{"formula": "the gas-phase oxidative addition Mo(C6H6)(CO)2 + H2O → MoH(C6H6)(OH)(CO)2", "xc": "ωB97X-D3(BJ)", "Hirshfeld charge on the Mo in the first reactant [e]": 0.32, "O-H distance (reacting bond in the second reactant) [Å]": 0.96, "O-H Mayer bond order (reacting bond in the second reactant)": 1.00, "Hirshfeld charge on the O in the second reactant [e]": -0.33}